An In atom (neighbours O at 2.06, 2.19, 2.27 and 2.30 Å; nearest metal In at 3.19 Å; 2.27 Å from the defect) with the most spin in its sphere at an O vacancy (charge +1; the missing O was bonded to 1 In, 1 Ga and 1 Zn; nearest metals In at 2.3 Å, Zn at 2.3 Å, Ga at 2.6 Å, Zn at 3.2 Å and Zn at 3.4 Å) in a-InGaZnO4 at a low density of 5.53 g/cm³ was studied in LAK on r²SCAN geometries (remark: not checked against measurements; a learned potential made the glass; it may ionize in a larger cell; the isotropic part lacks core polarization), where its ¹¹⁵In isotropic hyperfine coupling constant equals 5472 MHz, its principal ¹¹⁵In hyperfine coupling constant of least magnitude equals 5384 MHz, its A_mid(¹¹⁵In) (hyperfine principal value of intermediate magnitude) equals 5395 MHz and its principal value of A(¹¹⁵In) with the largest magnitude equals 5637 MHz.